DFT results

- amorphous SiO2 with 4.1 OH per nm², gain peak (mostly the bend of OH bonded to Si) in the infrared difference spectrum (after less before, reacting groups only, field normal to the surface, 20 cm-1 line width) of the step O-SiHCl2* + H2O → O-SiHCl(OH)* + HCl (earlier: SiHCl3 binds at O-H and loses Cl as HCl), 1.5 nm² cell: r²SCAN+rVV10 (remark: such values missed their lab check in r2SCAN+rVV10; one small patch, and a learned potential made the glass; the product may have lower forms) harmonic wavenumber 1223 cm-1
- otherwise H-terminated Si(001)-2×1, band of the Ge-H stretch of GeH bonded to Ge and two Si (one mode per cell) at the reacting site after the step GeH4(g) → GeH3* + H* (at the two atoms of one dimer (bare Ge and bare Ge)), A_cell = 2.4 nm²: rev-vdW-DF2 (remark: the product may have lower forms) harmonic wavenumber 1977 cm-1